Simulation summary

When layered hexagonal (held flat) BeO with Zn on 41.7% of the cation sites (stress-free, one quasi-random Be28Zn20O48 cell) is calculated with HSE06 on r2SCAN+rVV10 geometries (remark: not checked against measurements), the energy above the wurtzite phase is 235.8 meV per formula unit.
When Ca+Si co-substituted Al0.75Sc0.25N in the zinc blende structure (cation site fractions: Ca 4.17%, Si 4.17%) (unstressed, disorder represented by a single Al32Sc12Si2Ca2N48 quasirandom cell) is calculated with LDA (remark: not checked against measurements), the energy above the wurtzite phase is 117.9 meV per formula unit.
We ran HSE06 on r2SCAN+rVV10 geometries on Be+Hf co-substituted rocksalt AlN (cation-site fractions: 8.33% Be, 8.33% Hf) (unstressed, disorder represented by a single Al40Be4Hf4N48 quasirandom cell) (remark: the same calculation in r2SCAN+rVV10 missed its lab check) and found that its energy above the wurtzite phase is 256.0 meV per formula unit.
We ran HSE06 on r2SCAN+rVV10 geometries on rock salt AlN with Ga on 16.7% of the cation sites and Lu on 16.7% of the cation sites (stress-free, one quasi-random Al32Ga8Lu8N48 cell) (remark: the same calculation in r2SCAN+rVV10 missed its lab check) and found that its energy above the wurtzite phase is 378.3 meV per formula unit.
When AlN, layered hexagonal, buckling suppressed by constraint, cation-site dopants B (8.33%) and Y (8.33%) (unstressed, disorder represented by a single Al40B4Y4N48 quasirandom cell) is calculated with r2SCAN+rVV10 (remark: not checked against measurements), the energy above the wurtzite phase is 271.7 meV per formula unit.
We ran r2SCAN+rVV10 on Al0.67Sc0.33N:Hf,C (layered hexagonal, planarity enforced, Hf = 8.33% of cations, C = 8.33% of anions) (unstressed, disorder represented by a single Al28Sc16Hf4C4N44 quasirandom cell) (remark: not checked against measurements) and found that its energy above the wurtzite phase is 70.4 meV per formula unit.
We ran LDA on zinc blende AlN with In on 12.5% of the cation sites and Y on 12.5% of the cation sites (stress-free, one quasi-random Al36In6Y6N48 cell) (remark: not checked against measurements) and found that its energy above the wurtzite phase is 52.9 meV per formula unit.
We ran r2SCAN on Mg+Sn co-substituted rocksalt GaN (cation-site fractions: 16.7% Mg, 16.7% Sn) (unstressed, disorder represented by a single Ga32Mg8Sn8N48 quasirandom cell) (remark: the same calculation in r2SCAN+rVV10 missed its lab check) and found that its energy above the wurtzite phase is 606.4 meV per formula unit.
When Be+Ti co-substituted rocksalt GaN (cation-site fractions: 4.17% Be, 4.17% Ti) (unstressed, disorder represented by a single Ga44Be2Ti2N48 quasirandom cell) is calculated with LDA (remark: the same calculation in r2SCAN+rVV10 missed its lab check), the energy above the wurtzite phase is 806.7 meV per formula unit.
We ran LDA on rock salt Al0.75Sc0.25N with As on 4.17% of the anion sites (stress-free, one quasi-random Al36Sc12N46As2 cell) (remark: the same calculation in r2SCAN+rVV10 missed its lab check) and found that its energy above the wurtzite phase is 163.1 meV per formula unit.
We ran PBEsol on layered hexagonal (held flat) GaN with Li on 4.17% of the cation sites and Ta on 4.17% of the cation sites (stress-free, one quasi-random Ga44Li2Ta2N48 cell) (remark: not checked against measurements) and found that its energy above the wurtzite phase is 364.7 meV per formula unit.
When Al0.75Sc0.25N, layered hexagonal, buckling suppressed by constraint, cation-site dopants Zn (4.17%) and Zr (4.17%) (unstressed, disorder represented by a single Al32Sc12Zr2Zn2N48 quasirandom cell) is calculated with r2SCAN+rVV10 (remark: not checked against measurements), the energy above the wurtzite phase is 96.5 meV per formula unit.